Calculated properties

[r2SCAN+D3(BJ)-ATM] Sc5Ge3 (Fmmm), neutral H in an interstitial position, 32-atom cell, Ge-rich growth conditions: E_f = -1.2 eV
[r2SCAN+rVV10] NiN2S2 (C2/m), neutral N vacancy, 35-atom supercell, elemental reference states (remark: doubtful): E_f = 2.8 eV